Computed values

Calculations on a slab model of the monoclinic HfO2 (111) surface (P21/c, free-standing, 5 cation layers) (3 HCl adsorbed on each surface per 49 Å² cell) with r2SCAN+rVV10 (remark: not checked against measurements) yield a tensile surface stress along the 7.26 Å in-plane lattice vector (compression negative) of -0.03 N/m, an in-plane surface stress normal to the 7.26 Å lattice vector (positive = tensile) of -0.61 N/m and a surface shear stress magnitude along the 7.26 Å cell vector of 1.18 N/m.